Calculated properties

Formula; Space group; Method; Remark; E_form [eV atom⁻¹]
Sr2AgZn; Amm2; GGA-PBEsol; -; -0.2
KTlS; P3m1; RPA@r²SCAN; -; -0.9
Ca2Fe2Ge2C; C2/m; LDA; doubtful: it includes the strain energy of another functional's geometry; -0.5
ordered W0.5Mo0.5Ru2Ir; Amm2; HSE; doubtful: it includes the strain energy of another functional's geometry; -0.3
Mo2RhIr; Pmmm; LDA; doubtful: it includes the strain energy of another functional's geometry; -0.3
LiCdAs; P63mc; PBEsol+D3(BJ); -; -0.4
CoNiCu; P4mm; SevenNet-0 (machine-learned potential); -; 0.1
ordered MgSe0.75Te0.25; Cm; GGA-PBEsol; -; -1.1
YSc2InN; P4/mmm; r²SCAN; -; -1.2
ZnAu2Sn; Pm; GGA-PBEsol; -; -0.1
RbAgSiF6; P312; r²SCAN; -; -2.9
ordered Zr3Sn0.5Si0.5; Pm-3; HSE; -; -0.3